First-principles data

crystal, case, method, remark, result
"slab model of the orthorhombic Pca21 ZrO2 (010) surface (free-standing, 6 cation layers)", "c as polar axis, peroxo groups on both surfaces from 2 additional O per 27 Å² on each", r2SCAN+rVV10, not checked against measurements; the bare film is only metastable, "energy change from the bare film (per O added as a peroxide, taking up O2, negative if favorable) 0.078 eV; change in ionisation energy from the bare film (from the bulk band edge, mean of both faces) 1.66 eV"
free-standing (001) slab of monoclinic (P21/c) Hf0.5Zr0.5O2 with 2 cation layers, "layer-by-layer Hf/Zr alternation, 2 O per surface exchanged for F (2 F per O) in a 27 Å² cell", HSE06 on r2SCAN+rVV10 geometries, not checked against measurements; the bare film is only metastable, "energy change from the bare film (per O replaced by 2 F, taking up HF and giving off H2O, negative if favorable) -2.300 eV; change in ionisation energy from the bare film (from the bulk band edge, mean of both faces) 2.42 eV"
"slab model of the orthorhombic Pca21 HfO2 (011) surface (free-standing, 4 cation layers)", "1 by 2 cell, polar axis c, positive face gains and negative face loses 1 O²⁻ per 74 Å² cell, face names follow the film's polarization when cut", HSE06 on r2SCAN+rVV10 geometries, "not checked against measurements; the film left that phase as it relaxed, and what it became depends on the search; the bare film is only metastable", "energy change from the bare film (per pair of charges put on the faces, negative if favorable) -2.720 eV"